Computed values

According to DFT-LDA, Hg₄STeSe₂ (No. 8) (remark: doubtful: it includes the strain energy of another functional's geometry) has an enthalpy of mixing ΔH_mix from the Cm end members Hg₄SSe₃ and Hg₄STe₃ of 7.840 meV atom⁻¹.